Simulation summary

the magnesium platinum antimonide Mg2PtSb in No. 216 was studied in r2SCAN meta-GGA, where its volume equals 19 Å³/atom. Within r2SCAN meta-GGA, ZnAl3 in Pm-3m is found to have a volume of 16 Å³/atom. Within r2SCAN meta-GGA, BiSc(BO3)2 in R-3 is found to have a volume of 11 Å³/atom. the lithium lead neodymium sulfide LiPb2NdS4 in No. 65 was studied in r²SCAN+rVV10, where its volume equals 25 Å³/atom. Within r²SCAN+rVV10, SrY4Se5 in R-3m is found to have a volume of 25 Å³/atom. LiTc3Pd2 in R3m (no spin) was studied in r2SCAN meta-GGA, where its volume equals 14 Å³/atom. Within r2SCAN meta-GGA, the technetium phosphide TcP in No. 194 is found to have a volume of 14 Å³/atom. Within DFT (PBE), ZrNbBC in Cmcm is found to have a volume of 12 Å³/atom. Within r2SCAN meta-GGA, the cesium lutetium fluoride CsLu2F7 in No. 65 is found to have a volume of 17 Å³/atom. the strontium beryllium molybdenum nitride Sr2BeMoN4 in No. 82 was studied in DFT (PBE), where its volume equals 14 Å³/atom. Within r2SCAN meta-GGA, Sr2GeO4 (strontium orthogermanate) in No. 70 is found to have a volume of 16 Å³/atom. Within r2SCAN meta-GGA, the lithium calcium antimonide LiCaSb in No. 62 is found to have a volume of 25 Å³/atom. Within r2SCAN meta-GGA, CaIn2O4 in R-3m is found to have a volume of 15 Å³/atom. the lanthanum nickel hydride LaNiH3 in No. 221 was studied in r2SCAN meta-GGA, where its volume equals 10 Å³/atom. the lithium palladium hydride Li2PdH2 in No. 139 was studied in vdW-DF-cx, where its volume equals 10 Å³/atom. Within r2SCAN meta-GGA, the sodium scandium chloride Na3ScCl6 in No. 148 is found to have a volume of 25 Å³/atom.